compound, symmetry, case, theory, remark, result
Ni3Fe intermetallic, "R-3m, #166", "(11-20) surface, d_slab = 4.9 Å", HSE06, "doubtful: the run may have ended in a false, metastable or unconverged electronic or spin state", D(E) averaged from about 0.2 eV below to about 0.2 eV above EF 0.267 states/eV per atom; spin polarization around the Fermi energy 7.97 %; maximum local spin moment 3.321 μ_B
CrPdAs, P-62m, -, GGA-PBEsol, -, D(E) averaged from about 0.2 eV below to about 0.2 eV above EF 0.495 states/eV per atom; spin polarization around the Fermi energy 18.47 %; maximum local spin moment 2.652 μ_B
Ba3CaMg intermetallic, "Cmcm, #63", "(001) surface, d_slab = 9.3 Å", r2SCAN+SOC, -, D(E) averaged from about 0.2 eV below to about 0.2 eV above EF 1.537 states/eV per atom
IrGe4 (iridium germanide), "Ccce, #68", -, HSE06, -, D(E) averaged from about 0.2 eV below to about 0.2 eV above EF 0.262 states/eV per atom